First-principles data

DFT (r2SCAN) run on Ir3Li (space group #44) (remark: not checked against measurements) finished: a-axis ρ₀λ figure of merit in the constant-mean-free-path approximation = 5.53 ×10⁻¹⁶ Ω m², ρλ along the b axis at constant λ = 10.9 ×10⁻¹⁶ Ω m², ρλ along the c axis at constant λ = 8.63 ×10⁻¹⁶ Ω m², directionally averaged resistivity–mean free path product, constant-λ approximation = 7.73 ×10⁻¹⁶ Ω m²
hybrid DFT (HSE06) run on BePd3 (space group #63) (remark: not checked against measurements) finished: a-axis ρ₀λ figure of merit in the constant-mean-free-path approximation = 9.84 ×10⁻¹⁶ Ω m², ρλ along the b axis at constant λ = 12.5 ×10⁻¹⁶ Ω m², ρλ along the c axis at constant λ = 14.5 ×10⁻¹⁶ Ω m², directionally averaged resistivity–mean free path product, constant-λ approximation = 12.0 ×10⁻¹⁶ Ω m²